According to transition-state theory on HSE06-D3(BJ)//r2SCAN+rVV10, tricarbonyl(trimethylenemethane)ruthenium adsorbed on a full inhibitor layer of (dimethylamino)trimethylsilane (bound by SiMe3(NMe2) + H* → SiC3H9* + C2H7N; 3.4 per nm²), less one molecule per cell, on amorphous InGaZnO4 film surface with an areal OH density of 6.9/nm² (1.16 nm² supercell, gas pressure 10 Pa) (remark: not checked against measurements; one patch of a glass that a learned potential made; the slab has a lower form; with estimated vibrations) has a log10 of the equilibrium fractional coverage by the intact molecule, ignoring reactions (250 °C) of -8.6.

At the CCSD(T)//ωB97X-D3(BJ) level, gaseous TiCl3 (name: titanium trichloride) (remark: not checked against measurements) shows a vertical electron affinity of 1.57 eV, an adiabatic electron affinity of 1.96 eV and an anion vertical detachment energy of 2.49 eV.